Computed values

* F-terminated m-HfO2(-111) (18.3 F nm⁻²), surface Hf atom (bonded to 3 O and 4 F, and to O of the adsorbate; 2.1 Å below the adsorbate-free surface's top heavy atom) beside intact adsorbed H2O2, coverage 0.76 per nm²: r2SCAN on r2SCAN+rVV10 geometries (remark: the surface is metastable, as it has a lower form; a bond of the surface opens) Bader charge of Hf (ground state) 2.72 e, Bader charge of Hf (with the core hole, counting its charge) 2.89 e